* Ba6Mo3WO18 in R3: GGA-PBEsol CBM effective mass 3.32 m₀
* BaLaAu2Sn2 in P-3m1: PET-OMat-S (machine-learned potential) formation enthalpy -0.79 eV per atom
* ScZrS in P4/nmm, tetragonal: HSE density of electronic states g(E) within roughly 0.2 eV on either side of the Fermi level 0.490 states/eV per atom
* ScCuSSe (100) in C2/m, monoclinic, 6.2 Å thick: HISS computed Eg 2.11 eV